hydroxylated monoclinic HfO₂(001) (bridging OH density 7.6 nm⁻²), band of the antisymmetric Hf-O stretch of O bonded to two Hf and Mo (mixed with the Hf-O stretch of O bonded to two Hf and Mo; antisymmetric Mo-O stretch of O bonded to two Hf and Mo; the lower in wavenumber of 2 such; one mode per cell) at the reacting site after the step O-H* + O-MoO2Cl* → (O)2MoO2* + HCl (earlier: MoO2Cl2 binds at O-H and loses Cl as HCl), 1.1 nm² cell
functional: rev-vdW-DF2
remark: not checked against measurements; the product may have lower forms; less sure, as it couples to atoms that were held
IIR per cell (E ⊥ surface): 5.2 km/mol

α-cristobalite SiO2(101) with 4.9 single silanols per nm², reaction Al-O-H* + AlMe3 → Al-O-AlMe2* + CH4 (next cycle's ligand exchange; following O-H* + AlMe3 → O-AlMe2* + CH4 and then O-AlMe2* + H2O → O-AlMe(OH)* + CH4 and then O-AlMe(OH)* + H2O → O-Al(OH)2* + CH4; the grafted Al is bonded to one O and one OH of the surface), 1.63 nm² cell
functional: HSE06-D3(BJ)//r2SCAN+rVV10
remark: the reference surface relaxed to a lower form; the starting fragment isn't quite the equation's
calculated E_gap (thin slab, incl. surface states, before reaction): 7.18 eV
vacuum-referenced highest occupied level of the unreacted slab: -8.50 eV
vacuum-referenced LUMO level of the slab prior to the reaction: -1.32 eV
calculated transition-state bandgap of the thin slab with surface states included: 5.74 eV
calculated HOMO–LUMO gap of the thin slab after reaction (including surface states, any gaseous by-product removed): 6.36 eV
E_HOMO (slab, vs. vacuum, after reaction, any gas product removed): -7.51 eV

α-aluminium oxide (space group R-3c, no. 167), complex of C incorporated on the Al sublattice and Ge incorporated on the Al sublattice, charge -1, spin 1/2, about C3 symmetry, nucleus: Ge with 3 O at 1.89 Å and 1 C at 1.91 Å, part of the defect and with the most spin
functional: HSE06 hybrid DFT
remark: this charge is never the stable one
CQ(⁷³Ge): 129 MHz
quadrupole asymmetry parameter: 0.00
spin-up minus spin-down electron count in the atom's Voronoi cell: 0.462 electrons
site-projected net spin of s character (PAW sphere): 0.238 electrons
p-orbital spin population in the atom's PAW sphere: 0.164 electrons
Nd↑ − Nd↓ in the atom's PAW sphere: 0.005 electrons

Be-substituted 4H-SiC (P63mc, 6.25% of C atoms replaced, dopant density 3.0×10²¹ cm⁻³), periodic array of neutral dopants, site beside 4 Si (quasi-cubic), at the undoped r2SCAN lattice, site symmetry 3m, no spin-orbit coupling
functional: LAK on r2SCAN geometries
remark: not checked against measurements; another form is close in energy, and other methods may prefer it; the valence band edge is ill-defined
calculated minority-channel Be p gap-level centroid, E − E_VBM: 0.73 eV
calculated onset of the minority-spin Be p-derived gap state above the VBM: 0.21 eV
calculated top of the minority-spin-channel Be p defect band in the gap, referenced to the VBM: 0.97 eV
minority-spin in-gap Be p level occupation: 100 %
Be character of the minority-spin Be p level in the band gap: 29 %

V_O+N near the interface of the HfO₂/SiO₂/Si(001) stack, 0.1 Å into the amorphous SiO2 from interface 1, the upper (001) face of Si against SiO2
functional: TASK
remark: one site in one model; one charge is only metastable; the same calculation in HSE06 missed its lab check
thermodynamic charge-state transition energy (0/-1) from the top of the silicon valence band: -0.16 eV

In-Ga-Zn oxide (amorphous, 2:1:3 metal atomic ratio), O atom (neighbours In at 2.06 Å (which has 6 O), In at 2.09 Å (6 O), In at 2.16 Å (6 O); 3.84 Å from the defect) at an O vacancy holding one H (charge -1; as H on metal; the missing O was bonded to 1 In and 3 Zn; nearest metals In at 1.6 Å, Zn at 2.0 Å, Zn at 2.0 Å, Zn at 2.2 Å and Zn at 3.1 Å)
functional: LAK ΔSCF on r2SCAN geometries
remark: not checked against measurements; a learned potential made the glass; it may ionize in a larger cell; metals trap two of the electrons, and in HSE06 such forms are almost never as stable as charge +1; without the cell's charged background, about 0.2 eV higher per unit of positive charge
O 1s core-level binding energy shift relative to the O average in the defect-free film: -0.96 eV

inward diffusion of H at the N-terminated ε-TaN(10-11) surface, the most weakly bound atom of an adsorbed layer of 9.5 H atoms/nm² (8 per cell), with the others left on the surface, from its most stable site up to 2.15 Å deep to that 2.15 to 4.3 Å deep
functional: rev-vdW-DF2
remark: not checked against measurements; not the effective barrier, as the route passes a lower minimum that would trap the atom
transition-state energy relative to the initial state, excluding zero-point energy: 2.16 eV

Ru/Si-terminated CsCl-type RuSi(110) precovered with 14.4 Si per nm², with SiH₃Cl adsorbed, 0.97 nm² cell
functional: r2SCAN+rVV10//rev-vdW-DF2
remark: the same calculation in rev-vdW-DF2 missed its lab check on clean surfaces; an adsorbed state may be short-lived; it may split as it lands; it binds differently on the clean surface
adsorption energy relative to that on the clean surface (positive = destabilized): 1.58 eV